Simulation summary

1. La8Zn(110) surface [I4/mmm, tetragonal], t_film = 7.5 Å: r2SCAN meta-GGA calculated band gap 0.00 eV
2. K2CN2(100) surface [C2/m, monoclinic], t_film = 10.9 Å: HISS calculated band gap 3.35 eV
3. CaNi4Ga6 [P-6m2, hexagonal]: HSE06 hybrid DFT calculated band gap 0.00 eV
4. chalcopyrite AgInS2: DFT-LDA calculated band gap 0.19 eV; vs lab value: band gap 1.9 eV (chalcopyrite, 298 K, low-temperature form)
5. Cu2RuBr6 [R-3, rhombohedral]: HSE06 hybrid DFT calculated band gap 0.00 eV
6. Ga3Al3Sb2PAs3 [Cm, monoclinic]: HSE06 hybrid DFT calculated band gap 1.54 eV
7. MgSn2Sb2(100) surface [Cmc21, orthorhombic], t_film = 9.5 Å: DFT (PBEsol) calculated band gap 0.00 eV
8. TbNiSb2 [P4/nmm], (100) surface, 4.3 Å film: DFT (PBEsol) calculated band gap 0.00 eV
9. C15 TaV2: HSE06 hybrid DFT calculated band gap 0.00 eV; vs lab value: band gap 0 eV (C-15, a metal, no gap)
10. Sc4TiAs5, slab model of the (100) surface, ~8 Å thick ({310} of the parent cubic lattice), outermost Sc replaced by Mg: HSE12s calculated band gap 0.00 eV
11. SnGeSe3 [P-31m], sheet, 1 layer: HSE06 hybrid DFT calculated band gap 0.00 eV
12. VSn2PtS8 [Cm], sheet, 2 layers: HSE06+D3(BJ) calculated band gap 0.72 eV